DFT results

We ran transition-state theory on HSE06-D3(BJ)//r2SCAN+rVV10 with a CCSD(T) cluster correction on the reaction Si-H* + SiH4 → Si-SiH3* + H2 (ligand exchange on a hydrogen-ended surface) on Si(100)-(2×1) with a monolayer of hydrogen (one H on every dimerized Si) (1.18 nm² cell) (remark: not checked against measurements) and found that its lg(r/s⁻¹) per vacant site for reaction from the gas phase at 100 °C and 1 Torr is -32.6, its lg(r/s⁻¹) per vacant site for reaction from the gas phase at 200 °C and 1 Torr is -25.0, its lg(r/s⁻¹) per vacant site for reaction from the gas phase at 300 °C and 1 Torr is -20.0, its lg(r/s⁻¹) per vacant site for reaction from the gas phase at 400 °C and 1 Torr is -16.5, its base-10 logarithm of the forward reaction rate constant (s⁻¹) from the adsorbed complex at 100 °C is -26.8 and its base-10 logarithm of the forward reaction rate constant (s⁻¹) from the adsorbed complex at 200 °C is -18.6. We ran PBEsol on the step along [010] on the (100) surface of Mo [Im-3m, #229] (unreconstructed, one layer high, from the vicinal (901) surface with terraces 14.1 Å wide) (remark: the same calculation in r2SCAN+rVV10 missed its lab check; not converged with the slab's thickness or the k-mesh) and found that its step energy per repeat unit along the edge is 20 meV and its formation energy per unit length of step edge is 6.4 meV/Å. When a Zn atom (neighbours O at 1.97, 1.98, 2.04 and 2.11 Å; H at 1.69 Å; nearest metal Zn at 2.93 Å; 1.69 Å from the defect) at interstitial H (charge 0; as H on metal; nearest metals Zn at 1.7 Å, In at 2.2 Å, Zn at 2.5 Å, Ga at 2.8 Å and In at 3.1 Å) in reduced-density amorphous InGaZnO4 (ρ = 5.24 g cm⁻³) is calculated with HSE06 on r2SCAN geometries (remark: a learned potential made the glass; the structure isn't a minimum in HSE06; this form is never the stable one in HSE06), the site-projected s spin magnetisation (PAW sphere) is -0.013 electrons, the p component of the local spin magnetization in the PAW sphere is -0.002 electrons and the spin-up minus spin-down d occupation in the atom's PAW sphere is 0.084 electrons. When *MoCl5 → *MoCl4 + *Cl on Mo5Si3(110) (Si-terminated) is calculated with rev-vdW-DF2 (remark: it probably has a faster way to split), the dTS(Mo-Cl), breaking bond is 2.99 Å, the ν‡ (magnitude of the imaginary frequency, fixed slab) is 111 1/cm, the q_Bader(ads) at the TS is -1.75 e and the ZPE correction to the forward barrier is -0.02 eV. When the elementary step hfac* + N2H4* → H(hfac)* + NH2NH* over Cu(111) (Hhfac: hexafluoroacetylacetone (enol), hfac: hexafluoroacetylacetonate) is calculated with harmonic transition-state theory on RPBE//rev-vdW-DF2 (remark: a lower minimum lies just before the saddle), the log10 of the forward rate constant in site⁻¹ s⁻¹ at 200 °C and unit coverages is 8.0, the log10 of the forward rate constant in site⁻¹ s⁻¹ at 300 °C and unit coverages is 8.6 and the log10 of the forward rate constant in site⁻¹ s⁻¹ at 400 °C and unit coverages is 9.0. When CH3N(C)CH3/W(110) is calculated with r2SCAN+rVV10//rev-vdW-DF2 (remark: the same calculation in rev-vdW-DF2 missed its lab check), the formation energy relative to CH4(g), NH3(g) and H2(g) is 1.84 eV. We ran HSE06 on interstitial As in 2H-WS2 [P63/mmc] and found that its d_min(As–S), q = +2 is 2.46 Å, its d_min(As–S), q = +1 is 2.49 Å and its d_min(As–S), q = -1 is 2.05 Å. We ran r2SCAN on the Pd adatom on a Fe2P-type Pd2Si(10-10) surface terminated by both Pd and Si atoms (ideal cut, lowest-energy termination) (remark: this method missed its lab check on pure metals' adatoms; a lower path may exist; the crystal distorts easily, so it may depend on the cell) and found that its Em⊥, migration barrier perpendicular to the [001] direction is 1.78 eV and its diffusion activation energy Q = E_f + Em across [001], stoichiometric crystal at 300 °C is 2.06 eV. When substitutional yttrium on the silicon site in β-Si3N4 (net spin 2 μB at charge +1 and 1 μB at charge 0) is calculated with r2SCAN (remark: it has rearranged away from the named sites; one charge would lose its carrier to a band; such energies were too low in their lab check), the Eem for electron capture at q = +1 (vertical, if radiative) is 4.42 eV and the optical ionization energy (vertical) for hole detrapping from charge +1 is 0.57 eV. We ran LDA on r2SCAN geometries on the intrinsic stacking fault on (111) in SiC [F-43m, #216] (under 3% tensile strain along the plane's normal, counting the work against that constant stress) (remark: not checked against measurements) and found that its planar fault energy is -25.3 mJ/m². When a free-standing (111) film of 5 cation layers cut from monoclinic (P21/c) HfO2 (with 6 H2O taken up on each face per 49 Å² cell) is calculated with one-shot HSE06 on r2SCAN+rVV10 orbitals and geometries (remark: not checked against measurements; some molecules are loosely bound and turn easily; sensitive to the arrangement of H), the ionization potential change ΔI compared with the bare slab (bulk valence band top to vacuum level, both faces averaged) is -1.36 eV. We ran PBEsol on HSE06 geometries on carbon at an interstitial site in α-quartz SiO2 [P3_221, #154] (charge +1, spin 1/2, about C1 symmetry, nucleus: O with 2 Si at 1.58 to 1.64 Å, 3.87 Å from the atom with the most spin) (remark: a lower, rearranged state exists) and found that its isotropic part of the ¹⁷O hyperfine tensor is -11.1 MHz, its ¹⁷O anisotropic HFCC A_aniso (A∥ = A_iso + 2A_aniso) is -5.35 MHz, its ¹⁷O NQCC is -4.79 MHz and its integrated spin magnetization in the atom's Voronoi volume is 0.030 electrons. We ran ωB97M-V//ωB97X-D3(BJ) on gaseous CrBr2 (name: chromium dibromide) (remark: not checked against measurements; spin-contaminated) and found that its vertical ionization potential is 9.79 eV. We ran r2SCAN+rVV10 on single W atom on freestanding h-BN monolayer with a 21.8° tilt grain boundary of pentagon-heptagon (5-7) pairs containing N-N bonds (remark: not checked against measurements; a trap on the path costs more to leave; from below, a trap on the path costs more to leave; the highest hop lies on one face, not in the crossing; assumes that the spin changes freely) and found that its Eb(top→bottom) through the sheet, referenced to the landing site is 0.76 eV and its through-sheet diffusion barrier from below, starting at the landing site is 0.76 eV. When P at the Σ7 (0001) twist grain boundary in hcp Ru (substituting on the most compressed Ru site, one solute atom per 1.33 nm²) is calculated with r2SCAN (remark: this method missed its lab check), the impurity segregation energy with respect to the substitutional position in bulk Ru (negative = attractive) is -0.25 eV. When the Rh adatom on RhSi(100) (B20 structure, Rh/Si termination) (ideal cut, lowest-energy termination) is calculated with RPBE (remark: not checked against measurements), the effective energy of formation at 300 °C with respect to the bulk stoichiometric crystal is 1.00 eV. When a free-standing 1.16 nm thick (100) film of Ir [Fm-3m, #225] (6 atomic layers, with 6.7 Cl atoms/nm² adsorbed in an ordered layer on the top face) is calculated with r2SCAN (remark: not checked against measurements), the energy of adsorption per chlorine atom from 1/2 Cl2, negative when bound, neglecting zero-point vibrations is -2.09 eV. We ran PW6B95-D3(BJ)//ωB97X-D3(BJ) on the reactant complex of the gas-phase ligand exchange Cu(Me-amd) + SiH3N(CH3)2 → Cu(N(CH3)2) + SiH3N(C(CH3)(NCH3))(CH3) (singlet; Me-amd: N,N'-dimethylacetamidinate) (remark: not checked against measurements) and found that its relative enthalpy ΔH at 298 K (isolated reactants taken as zero) is -110.8 kJ/mol. When the fragmentation of gaseous CuCl(NH2) into CuCl and NH2⁻ upon electron capture is calculated with ωB97M-V//ωB97X-D3(BJ) (remark: not checked against measurements; the double hybrid and the other functionals disagree), the Eth (thermochemical, 0 K) is 1.60 eV. When an O atom (neighbours Zn at 1.96 Å (which has 4 O), In at 2.07 Å (4 O), In at 2.12 Å (6 O), Zn at 2.49 Å (4 O); 2.58 Å from the defect) at interstitial H (charge -1; as H on metal; nearest metals Zn at 1.7 Å, Zn at 1.8 Å, In at 2.1 Å, Zn at 3.1 Å and Zn at 3.7 Å) in amorphous In-Zn-O with In:Zn = 1:2 is calculated with HSE06 on r2SCAN geometries (remark: such values missed their lab check; a learned potential made the glass; usually not the lowest form at this charge), the C_Q(¹⁷O) is 5.13 MHz and the asymmetry parameter η of the electric field gradient tensor is 0.13. When an O atom (bonded to 4 In at 2.11 to 2.37 Å) (the higher in coupling of 2 such) in glassy In2O3 (defect-free, quenched sample 1) is calculated with r2SCAN with semicore states (remark: such values missed their lab check; a learned potential made the glass), the C_Q(¹⁷O) is 1.57 MHz. When an (100)-oriented 180° domain boundary in polar orthorhombic ZrO2, space group Pca2_1 (with the tetragonal pattern kept and the polar layers in register, at -2% biaxial strain across the polar axis) is calculated with r2SCAN+rVV10, the lav(Zr), domain interior is 2.143 Å, the average bond length of Zr at the domain wall is 2.138 Å and the mean Zr bond length at the transition state for domain-wall motion is 2.145 Å. When Mo in place of one Si atom in the top plane of the Ru/Si-terminated CsCl-type RuSi(110) surface is calculated with rev-vdW-DF2 (remark: this method missed its lab check on pure metals), the E_sub (Mo replacing Si, solid Mo and Si as references) is 1.87 eV and the energy of the impurity at this site relative to the same kind of site 4.2 Å deep (negative means more stable here) is -0.27 eV. We ran ωB97M-V//ωB97X-D3(BJ) on the gas-phase dissociation PHF⁺ → PH⁺ + F (remark: not checked against measurements) and found that its dissociation energy D_0 is 5.50 eV.